Sr2CaAsCl3 in P4/mmm by r2SCAN+rVV10 => ΔE_hull 36 meV per atom, cohesive energy (E_coh) 4.23 eV/atom, crystal density 3.12 g/cm3
triclinic C24H24CuN6O8S2 in P-1, #2 by r2SCAN+rVV10 => principal EFG component Vzz at the Cu site -15.7 ×10²¹ V/m², EFG asymmetry (Cu) 0.47, magnitude of the Cu quadrupole coupling constant 83.5 MHz, highest NQR transition frequency for Cu 43.2 MHz, principal EFG component Vzz at the S site -1.79 ×10²¹ V/m², EFG asymmetry (S) 0.69